DFT results

r2SCAN gives a statistically disordered mixed crystal of V3Se2Te2 (C2/m) a volume per atom of 21.9 Å^3/atom.

r2SCAN+U predicts that a random alloy of Ni0.25Co0.75TiO3 (R-3) has a volume per atom of 10.3 Å^3/atom.